Computed values

Calculations on P63/mmc Ta2GaC(0001) on F-43m ZnSe(110) with r2SCAN+rVV10 with HSE06 band edges (remark: this method failed a lab check: a barrier's change between two metals on one substrate) yield an n-SBH of 0.191 eV and a p-SBH of 2.15 eV.
Calculations on the GeSe monolayer/Cu(111) interface with r2SCAN+rVV10 with HSE06 band edges (remark: this method failed a lab check: a barrier's change between two contacts, against spectra) yield an n-SBH of 0.920 eV and a p-SBH of 0.950 eV.
Calculations on the GaN/Ga₀.₉Hf₀.₁O₁.₁₃N₀.₂₈ interface with r2SCAN with hybrid band edges (remark: a learned potential made the glass; this method failed a lab check: barrier for electrons) yield an electron barrier height of 0.356 eV.
Calculations on Mo on GaAs(110) with r2SCAN with HSE06 band edges (remark: this method failed a lab check: a barrier's change between two contacts on one III–V crystal; this method failed a lab check: a barrier's change between two nitrides or other such compounds on Si or Ge) yield an n-SBH of 0.431 eV and a p-SBH of 0.794 eV. As measured, Mo on GaAs has a Schottky barrier for electrons of 0.8 eV (sputtered contact) and a Schottky barrier for holes of 0.575 eV (p++ heavily doped).
Calculations on a HfSi contact to AlGaAs₂(001) with r2SCAN with HSE06 band edges (remark: this method failed a lab check: a barrier's change between two contacts on one III–V crystal; this method failed a lab check: a barrier's change between two nitrides or other such compounds on Si or Ge) yield an n-SBH of 0.981 eV and a p-SBH of 0.758 eV.
Calculations on a film of Ag(110) on CuFeO₂(011̄2) with r2SCAN+rVV10 with HSE06 band edges (remark: this method failed a lab check: a barrier's change between two metals on one substrate) yield an n-SBH of 0.733 eV and a p-SBH of 0.983 eV.
With r2SCAN+rVV10 with HSE06 band edges, we obtain for the CaO(001)/Rh(111) interface an n-SBH of 2.78 eV.
With r2SCAN+rVV10 with HSE06 band edges, we obtain for a film of Cu(111) on Si₂N₂O(010), coincidence cell 2 (remark: this method failed a lab check: a barrier's change between two metals on one substrate) an n-SBH of 4.10 eV and a p-SBH of 2.55 eV.
With r2SCAN+rVV10 with HSE06 band edges, we obtain for a film of Cu₂GeTe₃(010) on trigonal La₂O₃(0001) (remark: this method failed a lab check: a barrier's change between two metals on one substrate) an n-SBH of 2.80 eV and a p-SBH of 2.48 eV.
With r2SCAN with HSE06 band edges, we obtain for a Ni₂Si contact to BAs(110) (remark: this method failed a lab check: a barrier's change between two contacts on one III–V crystal; this method failed a lab check: a barrier's change between two nitrides or other such compounds on Si or Ge) an n-SBH of 1.35 eV and a p-SBH of 0.412 eV.
Calculations on a LaSi contact to Cd₂SeTe(110) with r2SCAN with HSE06 band edges (remark: this method failed a lab check: a barrier's change between two contacts on one III–V crystal; this method failed a lab check: a barrier's change between two nitrides or other such compounds on Si or Ge) yield an n-SBH of -0.395 eV and a p-SBH of 1.49 eV.
Calculations on Pnma CoB(110) on Pnma SrZrO3(010) with r2SCAN+rVV10 with HSE06 band edges (remark: this method failed a lab check: a barrier's change between two metals on one substrate) yield an n-SBH of 1.82 eV and a p-SBH of 3.48 eV.
Calculations on the MgCO₃(101̄4)/Ag(001) interface with r2SCAN+rVV10 with HSE06 band edges yield an n-SBH of 2.35 eV.
Calculations on Fm-3m LaBi(100) on P-4m2 Ga2AsP(100) [zincblende (110)] with r2SCAN+rVV10 with HSE06 band edges (remark: this method failed a lab check: a barrier's change between two metals on one substrate) yield an n-SBH of 0.939 eV and a p-SBH of 0.821 eV.
With r2SCAN+rVV10 with HSE06 band edges, we obtain for a film of TiSi(001) on CdTe(110) (remark: this method failed a lab check: a barrier's change between two metals on one substrate) an n-SBH of 0.478 eV and a p-SBH of 0.813 eV.
With r2SCAN+rVV10 with HSE06 band edges, we obtain for Pm-3m PrHg(111) on Pbcm PbO(100) (remark: this method failed a lab check: a barrier's change between two metals on one substrate; 4f levels left out) an n-SBH of 0.0426 eV and a p-SBH of 2.86 eV.